Computed values

compound  space group  method  result  expt.
Ba₂PaScAs₄  P2/m, no. 10  r2SCAN+rVV10  DOS effective mass md* of the conduction band 0.47 m0; effective density of states for electrons at room temperature 8.1e+18 cm^-3; energy difference between the first and second conduction bands 0.01 eV; effective hole mass 0.39 m0; hole density-of-states effective mass 0.49 m0; NV (300 K) 8.5e+18 cm^-3  -
CaMg₆Ga  Amm2, no. 38  r2SCAN  computed band gap 0.00 eV  -
rossite CaV₂O₆·4H₂O  -  r2SCAN  shear modulus 17.6 GPa; modulus of elasticity 46.7 GPa; negative ratio of transverse to axial strain 0.33; mass density 2.47 g/cc; bulk modulus under hydrostatic loading 42.2 GPa; AU 1.3  density = 2.45 g/cm³ (rossite, listed as specific gravity)
Sc₂SnTe  I4₁/amd, no. 141  r2SCAN+rVV10  formation energy -1.04 eV per atom  -
LiScMgPt  F4̄3m, no. 216  r2SCAN  density of electronic states at εF 0.95 per eV per atom  -
Ti3InN  Cmmm  r2SCAN  average Bader volume of Ti 12.1 Å³; average Bader volume of In 27.9 Å³; average Bader volume of N 12.0 Å³  -
Rb₃K₂NpS₆  C2/m, no. 12  r2SCAN+rVV10 shifted to the HSE06 gap  real part of the refractive index for E ∥ b at 589 nm 2.59; principal refractive index at 589 nm (17° from a) 2.59; refractive index n for 589 nm light polarised at 36° to the c axis 2.64  -
FrAmO2(NO3)3  R-3c  r2SCAN  average volume per atom 16.9 Å³/atom  -
C₁₂H₁₆F₄O₄  P1̄, no. 2  r2SCAN+rVV10  elastic constant C11 26.5 GPa; elastic constant C12 4.8 GPa; elastic constant C13 7.3 GPa; elastic constant C22 29.8 GPa; elastic constant C23 10.9 GPa; elastic constant C33 28.1 GPa  -
Ni₂CrV₃(PO₄)₆  P1, no. 1  r2SCAN+U  elastic constant C24 -4.0 GPa; elastic constant C25 -2.3 GPa; elastic constant C26 -17.1 GPa; elastic constant C34 -13.1 GPa; elastic constant C35 -19.7 GPa; elastic constant C36 -4.2 GPa  -
Li2Cd5O5  C2/m  r2SCAN  Im ε_inter at ħω = 0.5 eV 2.4; Im ε_inter at ħω = 0.75 eV 4.5; Im ε_inter at ħω = 1 eV 5.4; Im ε_inter at ħω = 1.25 eV 6.3; Im ε_inter at ħω = 1.5 eV 2.5; Im ε_inter at ħω = 2 eV 1.3  -
KPbInCl₆  P3̄1c, no. 163  r2SCAN+rVV10 shifted to the HSE06 gap  threshold energy for direct absorption of 1 per micrometer 4.87 eV; computed optical absorption onset relative to Eg 0.13 eV; threshold energy for direct absorption of 10 per micrometer 4.90 eV; direct optical absorption coefficient α at λ = 589 nm 0.00 per μm; ideal solar conversion efficiency of a 0.5 micron thick PV cell without phonon-assisted absorption 0.0 %  -
Fe₄ZnGe  C2/m, no. 12  r2SCAN  ρλ along the worst axis 14.6 ×10⁻¹⁶ Ω m²; transport spin polarisation 68 %  -
Mg₃CrBr₈  C2/m, no. 12  HSE06  largest sphere-integrated Cr moment magnitude 3.57 μ_B  -
ordered Hf₁.₅Zr₀.₅Mn  P4/mmm, no. 123  r2SCAN with spin–orbit coupling  Mn orbital moment for magnetization along the c axis -0.040 μ_B; orbital magnetic moment of manganese with spins along the a axis -0.024 μ_B  -
Ti2MoNi  P4/mmm  r2SCAN  shortest Ti–Ni bond length 2.66 Å; shortest Ti–Mo bond length 2.67 Å  -
ordered Ag₂Se₀.₅S₀.₅  I4₁md, no. 109  r2SCAN+rVV10  shortest Ag–S bond length 2.44 Å; shortest Ag–Se bond length 2.44 Å  -
Mg₃Zn₄Al₂  C2/m, no. 12  r2SCAN  Im ε_inter at ħω = 0.5 eV 106; Im ε_inter at ħω = 0.75 eV 61; Im ε_inter at ħω = 1 eV 35; Im ε_inter at ħω = 1.25 eV 25; Im ε_inter at ħω = 1.5 eV 33; Im ε_inter at ħω = 2 eV 36  -
Y₂Ni₃RhSi₄  P4̄m2, no. 115  r2SCAN  compression modulus 156 GPa  -
dysprosium bromide  C2/m, no. 12  r2SCAN+rVV10  hole effective mass mh* at 2° from the (001) normal 0.75 m0; m* of holes at 2° from the a-axis 3.3 m0; mh* (∥ b) 6.2 m0  -
Cs2CuNbS4  Fddd  HSE06  computed band gap 2.97 eV  -
SmRhZn  Pnma, no. 62  r2SCAN  shear modulus 30.9 GPa; modulus of elasticity 84.2 GPa; negative ratio of transverse to axial strain 0.37; mass density 9.14 g/cc; bulk modulus under hydrostatic loading 104 GPa; AU 0.62  -
CoPt₂  Pnma, no. 62  r2SCAN  average Bader volume of Co 9.9 Å³; average Bader volume of Pt 16.2 Å³  -
NaZn₂GaS₄  I4̄2m, no. 121  r2SCAN shifted to the HSE06 gap  long-wavelength index of refraction 2.19; high-frequency dielectric constant ε∞ 4.80; refractive index at 589 nm 2.28; double refraction at long wavelengths 0.013; 589 nm birefringence 0.011; reciprocal dispersive power 18  -